{"formula": "tetragonal AgGa2Se4", "sg": "P-42m, tetragonal", "case": "neutral gallium vacancy (V_Ga), simulation box of 28 atoms", "xc": "hybrid DFT (HSE06)", "mean density of states in a window of roughly ±0.4 eV centred on EF [states/eV per atom]": 0.285}
{"formula": "monoclinic NiPS", "sg": "P2_1/c, monoclinic", "xc": "TM", "remark": "doubtful: it includes the strain energy of another functional's geometry", "formation energy per atom [eV per atom]": -0.38}